DFT results

According to HSE06 hybrid DFT, Zn on Si's site next to Zn on Si's site in diamond cubic Si (Fd-3m) (charge +1, spin 1/2, about C2h symmetry, nucleus: Si with 3 Si at 2.34 to 2.36 Å and 1 Zn at 2.37 Å, with the most spin, mean of 2 alike) (remark: probably depends on the cell's size; sensitive to the k-mesh) has a net spin on the atom (in its Voronoi cell) of 0.103 electrons, a net s spin on the atom (in its PAW sphere) of 0.004 electrons, a net p spin on the atom (in its PAW sphere) of 0.046 electrons and a net d spin on the atom (in its PAW sphere) of 0.001 electrons.

According to r2SCAN meta-GGA, an O atom (bonded to 1 In and 2 Ga; 3.63 Å from the defect) at interstitial H (charge -1; as a hydroxyl; nearest metals Ga at 2.5 Å, In at 2.6 Å, Zn at 2.8 Å, In at 3.0 Å and In at 3.1 Å) in low-density non-crystalline InGaZnO4 (mass density 5.24 g/cm³) (remark: not checked against measurements; a learned potential made the glass; metals trap two of the electrons, and in HSE06 such forms are almost never as stable as charge +1; without the cell's charged background, about 0.2 eV higher per unit of positive charge; with the core hole its sign may differ) has an initial-state O 1s binding-energy shift (relative to its element's mean in the defect-free film) of -0.48 eV and an initial-state O 1s binding-energy shift (relative to the same atom without the defect) of 0.10 eV.

At the PBEsol ΔSCF on r2SCAN+rVV10 geometries level, a surface O atom (bonded to H and 2 Al, and to Hf of the adsorbate; 0.1 Å above the adsorbate-free surface's top heavy atom) beside the adsorbed product of the step O-H* + O-HfCl3* → (O)2HfCl2* + HCl (earlier: HfCl4 binds at O-H and loses Cl as HCl) on hydroxylated alpha-phase Al2O3 (0001) with 15.3 × 10¹⁴ bridging OH groups per cm² (coverage 0.73 per nm²) (remark: its lab check passed, but had no case like this; the product may have lower forms) shows a core-level O 1s binding energy (from the vacuum level of the adsorbate-free surface, calibrated to one measured line) of 536.28 eV and a core-level O 1s binding-energy shift (relative to the substrate's own line) of 1.94 eV.

According to r2SCAN meta-GGA, aluminum on the indium site near the interface of a-Al2O3 on a-In3GaZn2O8 (2.3 Å into the amorphous In3GaZn2O8 from interface 1) (remark: one site in one model; a metastable level in HSE06; the glass itself may hold the carrier; the same calculation in HSE06 missed its lab check) has a transition level above valence band of amorphous In3GaZn2O8 (+2/+1) of 0.00 eV and a transition level above valence band of amorphous In3GaZn2O8 (+1/0) of 0.14 eV.

At the harmonic transition-state theory on rev-vdW-DF2 level, BHN(C(CH3)(NCH3))(CH3)* → Me-amd* + BH* on the Ru(10-15) surface (Me-amd: N,N'-dimethylacetamidinate) (remark: this method missed its lab check on barriers; a bond is so stretched that an adsorbate may be little more than its pieces; the barrier may be far too high, as the path may not begin at the reactant's lowest pose) shows a log10 of the forward rate constant in s⁻¹ (200 °C) of 6.1, a log10 of the forward rate constant in s⁻¹ (300 °C) of 7.2 and a log10 of the forward rate constant in s⁻¹ (400 °C) of 8.0.

According to r2SCAN meta-GGA, C on O's site next to Ge on Si's site in α-quartz SiO2 (P3221) (charge -2) has a Bader charge of Si (one atom 0.9 Å from the defect's centre) of 3.15 e, a Bader charge of O (one atom 1.8 Å from the defect's centre) of -1.64 e, a Bader charge of O (one atom 2.1 Å from the defect's centre) of -1.63 e, a Bader charge of O (one atom 2.3 Å from the defect's centre) of -1.63 e, a Bader charge of Si (one atom 2.7 Å from the defect's centre) of 3.14 e and a Bader charge of O (one atom 2.8 Å from the defect's centre) of -1.50 e.

According to RPBE + a Boltzmann size-effect model, CrB-type NiB (averaged over orientations, single crystal with fully diffuse surfaces) (remark: not checked against measurements; its bulk resistivity comes from a calculation that missed its lab check) has a thin-film resistivity at 295 K (5 nm thick) of 22.6 μΩ cm, a thin-film resistivity at 295 K (10 nm thick) of 17.0 μΩ cm, a thin-film resistivity at 295 K (20 nm thick) of 14.0 μΩ cm and a thin-film resistivity at 295 K (50 nm thick) of 12.2 μΩ cm.

At the r2SCAN+rVV10 level, the reaction MeOH → OMe* + H* (dissociative adsorption) on Mo(110), with half a layer of O in threefold hollows (2×1) (1.12 nm² cell) shows a H-O distance at the transition state (a bond that the reaction breaks) of 1.23 Å and a lower bound on the transition state's imaginary frequency of 822 cm-1.